wurtzite GaN in P6₃mc, interstitial Pt atom, charge +1, spin 1/2, about C1 symmetry, nucleus: Ga with 4 N at 1.90 to 1.95 Å, 3.6 Å from the atom with the most spin; hybrid DFT (HSE06) (remark: the isotropic part lacks core polarization); principal ⁶⁹Ga hyperfine value (smallest in size) -27.0 MHz; principal ⁶⁹Ga hyperfine value (middle in size) -30.9 MHz; principal ⁶⁹Ga hyperfine value (largest in size) -32.4 MHz
interstitial H in non-crystalline In-Ge oxide of metal ratio In:Ge = 5:1, avg. over sites; HSE06 (relaxed in HSE06) (remark: a learned potential made the glass; probably too shallow; leaves out levels buried in the valence band, so may be too shallow); filled Kohn-Sham level of H relative to the conduction band minimum (charge -1) -1.80 eV
single Ti atom adsorbed on clean WC(0001) with W as the outermost layer; rev-vdW-DF2 (remark: the same calculation in r2SCAN+rVV10 missed its lab check on metal adatoms); adsorption energy from the free atom (negative if bound) -4.820 eV
amorphous oxide of In and Ga in the atomic ratio 1:1, O atom (neighbours Ga at 1.91 Å (which has 5 O), In at 2.04 Å (5 O), In at 2.13 Å (6 O)), undefected host, quenched structure no. 6, broadening width 1 eV, energies corrected to reproduce the experimental peak in ZnO; r²SCAN with a full core hole (remark: such values missed their lab check; a learned potential made the glass); onset of the O K-edge absorption (where the cross-section reaches 0.25 Mb) 531.39 eV; centroid of the O K-edge absorption (over 528 to 548 eV) 538.49 eV; peak energy of the O K-edge absorption (1st of 3 peaks) 533.3 eV; peak energy of the O K-edge absorption (2nd of 3 peaks) 538.7 eV; peak energy of the O K-edge absorption (3rd of 3 peaks) 543.9 eV
amorphous oxide of Ga and Zn in the atomic ratio 1:1, Ga atom (bonded to 4 O; 3.05 Å from the defect) at an O vacancy (charge 0; the missing O was bonded to 2 Ga and 1 Zn; nearest metals Ga at 1.7 Å, Zn at 1.9 Å, Ga at 2.9 Å, Ga at 3.0 Å and Ga at 3.6 Å); DFT (r2SCAN) (remark: not checked against measurements; a learned potential made the glass; includes a lasting rearrangement of the glass; with the core hole its sign may differ); initial-state Ga 1s binding-energy shift (relative to its element's mean in the defect-free film) 0.25 eV; initial-state Ga 1s binding-energy shift (relative to the same atom without the defect) 0.14 eV
bulk ZnSe (F-43m) in which 3.12% of the zinc sites are occupied by sodium (impurity density 6.9×10²⁰ cm⁻³), periodic charge-neutral doping, pristine r2SCAN lattice constants, SOC not included; LAK on r²SCAN geometries (remark: not checked against measurements); band velocity relative to the undoped band's (corrected for the array's band folding, at the Fermi surface) 0.90; spectral weight kept by the unfolded band (at the Fermi surface) 85 %; share of the band on Na (at the Fermi surface) 0.2 %; share of the band on the replaced atom before doping (at the Fermi surface) 0.7 %
Ge (Fd-3m) substitutionally doped with 1.4×10²¹ cm⁻³ V (3.12 at.%), neutral dopants arranged periodically, fixed undoped r2SCAN cell, without spin-orbit interaction, Ec evaluated at L; HSE06 on r²SCAN geometries (remark: not checked against measurements; unreliable, as the coarse k-mesh may polarize the carriers falsely); magnetic moment per dopant 3 μB; magnetic moment on V 2.37 μB; magnetic moment on V's neighbors -0.02 μB
reaction of SiH₃-SiH₃ with H2O in water breaking the Si-Si bond (Si cluster model), no extra explicit H2O, [etchant] = 1 M, direct route, no adduct; r²SCAN-D4/SMD//B3LYP-D4 (remark: this method missed its lab check; a structure keeps a stray imaginary mode); Gibbs energy of the reactant complex relative to the separated reactants (25 °C) 10.3 kJ/mol
surface-hydroxylated α-Al₂O₃(1-102) with both non-bridging (4.1 nm⁻²) and bridging (4.1 nm⁻²) OH, band of the bend of OH bonded to three Al (the 2nd highest in wavenumber of 4 such; one mode per cell) at the reacting site after the step O-H* + HfCl4 → O-HfCl3* + HCl, cell area 1.2 nm²; DFT (PBEsol) (remark: such values missed their lab check in r2SCAN+rVV10; the product may have lower forms); harmonic wavenumber 1182 cm-1
rutile TiO₂, Au dopant on a Ti site, total spin moment of 0 μB in the -1 charge state and 1 μB in the -2 charge state; DD-r²SCAN (remark: depends on the cell's size; a lower state was found; from an extrapolated curve; such barriers missed their lab check, and real ones can be far lower); classical capture barrier from the configuration-coordinate curves (electron capture at charge -1) 0.02 eV
diamond-cubic Ge in Fd-3m, As on Ge's site next to In on Ge's site, in its lowest form at each charge; DD-r²SCAN; lowest principal value of the elastic dipole (positive if it expands the crystal) (charge 0) 5.1 eV; middle principal value of the elastic dipole (positive if it expands the crystal) (charge 0) 5.7 eV; highest principal value of the elastic dipole (positive if it expands the crystal) (charge 0) 5.7 eV
single Pd adatom at a close-packed step of fcc Co(100); transition-state theory on RPBE (remark: the same calculation in r2SCAN+rVV10 missed its lab check on barriers; the prefactor is assumed, and may be tenfold off); rate per path of descending the step by exchange (25 °C) 0.00039 s⁻¹; rate per path of descending the step by exchange (100 °C) 0.57 s⁻¹; rate per path of descending the step by exchange (250 °C) 2300 s⁻¹; rate per path of descending the step by exchange (400 °C) 240000 s⁻¹
reaction TaHCp2* → TaH(Cp)* + (Cp)* on N-terminated ε-TaN(10-11); harmonic transition-state theory on optB88-vdW//rev-vdW-DF2 (remark: the same calculation in rev-vdW-DF2 missed its lab check on barriers); log10 of the backward rate constant in s⁻¹ (300 °C, per site at unit coverages) 2.5
uncovered (111) face of rhodium, surface Rh atom (bonded to 9 Rh, and to C of the adsorbate; 0.2 Å above the adsorbate-free surface's top heavy atom) beside reacted Cr(CO)6 (split into C4CrO4 (on Rh) and 2 × CO (on Rh)), θ = 1.01 nm⁻²; r²SCAN on r²SCAN+rVV10 geometries (remark: other products may be lower); Bader charge of Rh (ground state) 0.07 e; Bader charge of Rh (with the core hole, counting its charge) -0.06 e
ordered Hf₀.₅Zr₀.₅O₂ in Pc, zirconium–oxygen divacancy, O position, neighbour shell 2 Hf + 1 Zr averaging 2.11 Å, spin moment 1 μB at q = +1, 0 μB at q = 0, metastable at q = 0; hybrid DFT (HSE06) (remark: such values missed their lab check); relaxation energy (charge +1, from the geometry of charge 0) 1.51 eV; Huang Rhys factor (charge +1, from the geometry of charge 0) 38; effective phonon energy (charge +1, along the +1/0 configuration coordinate) 36 meV; relaxation energy (charge 0, from the geometry of charge +1) 1.62 eV; Huang Rhys factor (charge 0, from the geometry of charge +1) 38; effective phonon energy (charge 0, along the +1/0 configuration coordinate) 39 meV
monoclinic HfO₂ in P2₁/c, complex formed by an O monovacancy and a Ca dopant on a Hf site, charge +1, spin 1/2, on the O site with 3 Hf at a mean 2.08 Å, about C1 symmetry, nucleus: O with 2 Hf at 1.98 to 2.06 Å and 1 Ca at 2.25 Å, 2.81 Å from the atom with the most spin; DD-PBE0 on HSE06 geometries (remark: this charge is never the stable one); isotropic ¹⁷O hyperfine coupling a -6.04 MHz; axial ¹⁷O hyperfine coupling b (A∥ = a + 2b) -6.49 MHz; quadrupole coupling eQVzz/h of ¹⁷O 1.58 MHz; net spin on the atom (in its Voronoi cell) 0.036 electrons